Computed values

triclinic C₂₄H₃₀N₄NiO₂ (P1̄, no. 2) was studied in r2SCAN+rVV10, where its shortest H–C bond length equals 1.08 Å, its shortest C–O bond length equals 1.28 Å, its shortest N–C bond length equals 1.33 Å and its shortest Ni–O bond length equals 1.82 Å.

orthorhombic BiSeO₃Cl (Pnma, no. 62) was studied in r²SCAN, where its shortest Se–O bond length equals 1.70 Å, its shortest Bi–O bond length equals 2.23 Å and its shortest Bi–Cl bond length equals 2.97 Å.

triclinic CdP₁₅ (P1̄, no. 2) was studied in r2SCAN+rVV10, where its NN P–P separation equals 2.18 Å and its shortest Cd–P bond length equals 2.54 Å.

Within r²SCAN, Os₄NdP₁₂ skutterudite is found to have a NN P–P separation of 2.32 Å, a shortest Os–P bond length of 2.37 Å and a shortest Nd–P bond length of 3.12 Å.